DFT results

Formula; Space group; Theory; Result; experimental value
TlPbCO3F; No. 187; DFT-HSE06; theoretical least direct gap 3.95 eV; -
cubic strontium fluoride; No. 225; DFT-HSE06; "theoretical least direct gap 9.06 eV; density 4.25 g/cm³; energy above competing phases -933 meV/atom"; density 4.24 g/cm³ (fluorite)
BaGe3Te4; No. 166; DFT-HSE06; theoretical least direct gap 1.24 eV; -
Li3ClF6; No. 65; DFT-HSE06; "theoretical least direct gap 3.96 eV; density 2.32 g/cm³; energy above competing phases 166 meV/atom"; -
RbGeBr3; R-3; DFT-HSE06; theoretical least direct gap 4.07 eV; -
NbBaO2N; No. 46; DFT-HSE06; "theoretical least direct gap 1.02 eV; density 6.65 g/cm³; energy above competing phases 36 meV/atom"; -
CaAgBr3 (calcium silver bromide); No. 161; DFT-HSE06; theoretical least direct gap 3.57 eV; -
Na2Ca3AuSb3 (sodium calcium gold antimonide); No. 38; DFT-HSE06; "theoretical least direct gap 1.08 eV; density 4.74 g/cm³; energy above competing phases 66 meV/atom"; -
SbI3; C2/m; DFT-r2SCAN; theoretical least direct gap 2.14 eV; SbI3 (R-3): band gap 2.2 eV
MgCdSn2O6 (magnesium cadmium tin oxide); No. 146; DFT-HSE06; "theoretical least direct gap 3.25 eV; density 6.54 g/cm³; energy above competing phases 47 meV/atom"; -
CaGeTe2; No. 6; DFT-HSE06; theoretical least direct gap 1.38 eV; -
Ba-Ca-Sn compound BaCaSn; No. 129; r2SCAN+rVV10; theoretical least direct gap 0.40 eV; -